DFT results

compound  symmetry  method  result
VRh2Zn  P4/mmm  r²SCAN  local magnetic moment on V 1.10 μB; local magnetic moment on Rh -0.06 μB
RbCeNiF₆  P3̄1c  r2SCAN+U  local magnetic moment on Ce 0.94 μB; local magnetic moment on Ni 1.75 μB
SrCo₄Al₈  I4/mmm  r²SCAN  local magnetic moment on Co 1.23 μB
K₂YbNb₆Cl₁₈  R3̄  r²SCAN  local magnetic moment on Yb 0.29 μB
CuNiCo₄S₈  F4̄3m  r²SCAN  local magnetic moment on Co 0.00 μB
V8Mn  I4/mmm  r²SCAN  local magnetic moment on Mn -1.19 μB
Ba₆Mg₂In  Fmmm  r²SCAN  local magnetic moment on In -0.10 μB
Cr4InGeC2  P-6m2  r²SCAN  local magnetic moment on In -0.08 μB; local magnetic moment on Ge 0.09 μB
LiMnIn₄S₈  Cm  r²SCAN  local magnetic moment on Mn 3.73 μB
Cs₂ReO₂F₄  C2/m  r²SCAN  local magnetic moment on Re 0.43 μB; local magnetic moment on O -0.04 μB; local magnetic moment on F 0.05 μB
RuV₅Te₁₂  C2/m  r2SCAN+rVV10  local magnetic moment on Ru 0.07 μB
Ti2VTe4  C2/m  r2SCAN+rVV10  local magnetic moment on Ti -0.72 μB; local magnetic moment on V 2.37 μB